crystal  symmetry  theory  formation energy [eV per atom]
ScInAg2O4  P-3m1  MACE-MPA-0+D3(BJ) (machine-learned potential)  -1.82
Hf2Ru3Sn  P-3m1  GGA-PBEsol  -0.68